{"compound": "cubic Sr6SnGeO2", "space_group": "Fm-3m", "method": "MACE-MPA-0+D3(BJ) (machine-learned potential)", "remark": "doubtful: the cell and its end members may not have kept one structure", "ΔH_mix relative to Sr3SnO (Pm-3m) and Sr3GeO (Pm-3m) [meV atom⁻¹]": 5.980}